Ru(0001), with a quarter layer of O in hcp hollows (2×2), surface Ru atom (bonded to O and 9 Ru, and to Cl of the adsorbate; 1.1 Å below the adsorbate-free surface's top heavy atom; one of 2 alike) beside reacted SnCl4 (split into Cl3Sn (on O and Ru) and Cl (on Ru)), coverage 0.99 per nm²; RPBE ΔSCF on r2SCAN+rVV10 geometries (remark: its lab check passed, but had no case like this; other products may be lower); Ru 3d5/2 binding energy (referenced to the Fermi level, calibrated to one measured line): 280.13 eV; XPS chemical shift of Ru 3d5/2 from the substrate component: 0.13 eV